DFT results

r2SCAN+rVV10 run on C14H17FO4 (space group P-1) finished: hole mass (at 14° from a) = 35 m_e
DFT-r2SCAN run on FeLa3MnS7 (space group P63) finished: hole mass (in the ab plane) = 5.8 m_e, hole mass (along c) = 7.1 m_e
r2SCAN+rVV10 run on C5H11Cl2NO2PtS (space group P1) finished: hole mass (at 4° from [1−10]) = 4.9 m_e, hole mass (at 12° from [101]) = 16 m_e, hole mass (at 6° from [11−1]) = 30 m_e
DFT-r2SCAN run on HLi2O9P3 (space group P1) finished: hole mass (at 8° from the normal to the ab plane) = 13 m_e, hole mass (at 21° from [110]) = 30 m_e
DFT-r2SCAN run on strontium disulfate (SrS2O7) (space group P-1) finished: hole mass (at 8° from a) = 15 m_e, hole mass (at 11° from [11−1]) = 29 m_e
r2SCAN+rVV10 run on C14H11Cl2N (space group P21) finished: hole mass (along b) = 1.7 m_e
DFT-r2SCAN run on AcMgO6Pu (space group P312) finished: hole mass (in the ab plane) = 4.2 m_e, hole mass (along c) = 0.99 m_e
DFT-r2SCAN run on AtB12Cs3H12 (space group R-3m) finished: hole mass (in the ab plane) = 1.6 m_e, hole mass (along c) = 1.8 m_e
DFT-r2SCAN run on NaPtRbS2 (space group Cmc21) finished: hole mass (along a) = 0.52 m_e, hole mass (along c) = 3.2 m_e, hole mass (along b) = 18 m_e
r2SCAN+rVV10 run on As4Ba3Si (space group Pnma) finished: hole mass (along c) = 1.2 m_e, hole mass (along b) = 1.4 m_e, hole mass (along a) = 3.0 m_e
DFT-r2SCAN run on calcium titanium oxide (CaTiO3) (space group P4mm) finished: hole mass (in the ab plane) = 1.0 m_e, hole mass (along c) = 14 m_e
r2SCAN+rVV10 run on As2Ge2Sr (space group P42mc) finished: hole mass (in the ab plane) = 0.28 m_e, hole mass (along c) = 0.29 m_e
r2SCAN+U run on LaO6Sr2W (space group P-1) finished: hole mass (at 4° from [1−11]) = 6.1 m_e, hole mass (at 8° from [1−1−1]) = 10 m_e, hole mass (at 9° from [110]) = 41 m_e
r2SCAN+U run on HgNi2TeO6 (space group R3) finished: hole mass (in the ab plane) = 2.3 m_e, hole mass (along c) = 5.7 m_e
r2SCAN+rVV10 run on Cl4I2TeTl2 (space group I4/m) finished: hole mass (in the ab plane) = 1.3 m_e, hole mass (along c) = 1.3 m_e
DFT-r2SCAN run on Cs3Nb2NdO8 (space group P-3m1) finished: hole mass (in the ab plane) = 7.0 m_e, hole mass (along c) = 4.3 m_e